Calculated properties

| Formula | Symmetry | Case | expt. | Functional | Remark | Result |
|---|---|---|---|---|---|---|
| CrFe₄Co | F4̄3m | - | - | PBEsol | doubtful | net magnetic moment μ 1.00 μ_B/atom |
| ScZr2Al6 | P6/mmm | - | - | PET-OMat-S (machine-learned potential) | - | E_form -0.46 eV atom⁻¹ |
| LuBiO₄ | C2/c | - | - | SevenNet-l3i5 (machine-learned potential) | - | bulk modulus 114 GPa |
| Ti₃Co₂Cu | P4/mmm | -3% (001) biaxial strain | - | LDA | - | net magnetic moment μ 0.00 μ_B/atom |
| In3Al2P3Sb2 | R3m | - | - | r2SCAN | - | volume 27.1 Å^3/atom |
| CdSnAsSb | R3m | +3% uniaxial deformation along [0001] | - | PET-OMat-S (machine-learned potential) | - | volume 33.7 Å^3/atom |
| Ba2AlNbO6 | Fm-3m | - | - | r2SCAN | doubtful | hole effective mass (harmonic mean over directions) 1.238 m₀ |
| Ca3P2O8 | C2/m | - | Ca3P2O8 (phase not stated): density 3.14 g/cm³ (288 to 298 K) | r2SCAN | - | ρ 3.480 g/cc; mean nearest-neighbour distance 1.714 angstrom; length of lattice vector a 9.084 angstrom; b lattice parameter 5.245 angstrom; c lattice constant 6.911 angstrom; interaxial angle β in the conventional cell 116.0 ° |